First-principles data

With rev-vdW-DF2//r2SCAN+rVV10, we obtain for the reaction O-H* + MoCl5 → O-MoCl4* + HCl at a full inhibitor layer of isopropanol (bound by iPrOH + OH* → C3H7O* + H2O; 3.6 per nm²), less one molecule per cell, on amorphous Al$_2$O$_3$ with 7.2×10¹⁴ OH/cm² (in-plane cell area 1.11 nm²) (remark: not checked against measurements; one patch of a glass that a learned potential made; the slab has a lower form) a transition-state energy (relative to the separated reactants) of -0.08 eV, an activation barrier (from the adsorbed state) of 0.72 eV, a shift of the transition-state energy by the inhibitor (inhibited less uninhibited surface, each at its best site) of 0.94 eV, a reaction energy (from the separated reactants to the adsorbed products) of -0.78 eV and a reaction energy (from the separated reactants to the separated products) of -0.61 eV.
Calculations on the reaction O-H* + Ru(EtCp)2 → O-Ru(EtCp)* + EtCpH (Ru(EtCp)2 = bis(ethylcyclopentadienyl)ruthenium) at a full inhibitor layer of butanoic acid (bound by nPrCOOH + OH* → C4H7O2* + H2O; 3.4 per nm²), less one molecule per cell, on amorphous SiO$_2$ with 4.1×10¹⁴ OH/cm² (in-plane cell area 1.45 nm²) with rev-vdW-DF2//r2SCAN+rVV10 (remark: not checked against measurements; an unconfirmed saddle; one patch of a glass that a learned potential made; the slab has a lower form) yield a transition-state energy (relative to the separated reactants) of 1.21 eV and an activation barrier (from the adsorbed state) of 1.92 eV.
With rev-vdW-DF2//r2SCAN+rVV10, we obtain for the reaction HfCp(NMe2)3 → Hf(C5H5)(NMe2)2* + NMe2* (HfCp(NMe2)3 = (cyclopentadienyl)tris(dimethylamido)hafnium) at a full inhibitor layer of methanethiol (bound by MeSH → CH3S* + ½ H2; 6.3 per nm²) on clean ruthenium (0001) surface (in-plane cell area 1.57 nm²) (remark: not checked against measurements; from a constrained structure, not a true saddle) a transition-state energy (relative to the separated reactants) of 3.52 eV, an activation barrier (from the adsorbed state) of 4.07 eV and a shift of the transition-state energy by the inhibitor (inhibited less uninhibited surface, each at its best site) of 5.30 eV.
Calculations on the reaction [C5H7O2]* + Ru(EtCp)2 → EtCp* + [C5H7O2]Ru(EtCp) (Ru(EtCp)2 = bis(ethylcyclopentadienyl)ruthenium) at a full inhibitor layer of acetylacetone (enol) (bound by Hacac + NH2* → C5H7O2* + NH3; 3.4 per nm²) on amorphous Si3N4 with 4.3 NH2 and 4.3 NH per nm² (1.16 nm² cell) with ωB97M-V//r2SCAN+rVV10 (remark: not checked against measurements; from a constrained structure, not a true saddle; its edge-sharing tetrahedra may be unusually reactive; one patch of a glass that a learned potential made; the slab has a lower form) yield a transition-state energy (relative to the separated reactants) of 7.27 eV and an activation barrier (from the adsorbed state) of 8.16 eV.
With optB88-vdW//r2SCAN+rVV10, we obtain for the reaction Hf(NMe2)4 → HfC8H24N4(H)* (in which the surface's O-H bond parts, with what it took from the surface in brackets; Hf(NMe2)4 = tetrakis(dimethylamido)hafnium) at a full inhibitor layer of ethanethiol (bound by EtSH + OH* → C2H5S* + H2O; 3.3 per nm²) on amorphous HfO$_2$ with 6.7×10¹⁴ OH/cm² (in-plane cell area 1.19 nm²) (remark: not checked against measurements; an unconfirmed saddle; one patch of a glass that a learned potential made) a transition-state energy (relative to the separated reactants) of -0.84 eV, an activation barrier (from the adsorbed state) of 0.17 eV and a shift of the transition-state energy by the inhibitor (inhibited less uninhibited surface, each at its best site) of 1.44 eV.
With rev-vdW-DF2//r2SCAN+rVV10, we obtain for the reaction Hf(NMe2)4 → C8H23HfN4* + H* (by C-H scission; Hf(NMe2)4 = tetrakis(dimethylamido)hafnium) at a full inhibitor layer of p-toluidine (bound by toluidine → C7H8N* + ½ H2; 2.0 per nm²) on bare W(110) (1.48 nm² cell) (remark: not checked against measurements; an unconfirmed saddle; the inhibitors move aside, over an unknown barrier) a transition-state energy (relative to the separated reactants) of 0.95 eV, an activation barrier (from the adsorbed state) of 1.78 eV and a shift of the transition-state energy by the inhibitor (inhibited less uninhibited surface, each at its best site) of 3.99 eV.